Compound & Method & Remark & Thermodynamic threshold (T = 0 K) [eV] \\
\hline
the gas-phase dissociative ionization e⁻ + WH6 → WH5⁺ (rearranged) + H + 2 e⁻ & CCSD(T)//ωB97X-D3(BJ) & not checked against measurements & 11.30 \\